Simulation summary

formula; space group; system; measured; functional; result
6H-carborundum; #186; P63mc (form 2) before relaxation; density = 3.22 g/cm³ (6H, ceramic, 298 K, hot-pressed SiC-N grade, minor sintering additives, about 0.6 wt% O), a = 3.073, c = 15.079 Å (6H); DFT-PBEsol; "ρ 3.216 g/cm³; mean distance to the closest neighbouring atom 1.886 Å; unit-cell edge length a 3.081 Å; lattice parameter c 15.12 Å; d_min(Si–any atom) 1.885 Å"
γ-trisilicon tetranitride; #227; -; density = 3.93 g/cm³ (γ, powder, X-ray density, X-ray diffraction), a = 7.738 Å (spinel-type high-pressure modification); DFT-PBEsol; "ρ 4.009 g/cm³; mean distance to the closest neighbouring atom 1.807 Å; unit-cell edge length a 7.746 Å; d_min(Si–any atom) 1.777 Å"